Calculated properties

| compound | space group | case | functional | remark | ionization potential [eV] |
|---|---|---|---|---|---|
| HgSbP(11-20) surface | P3m1, #156 | 9.6-Å-thick slab | N12-SX | doubtful: this k-mesh is coarse for a metal | 4.2 |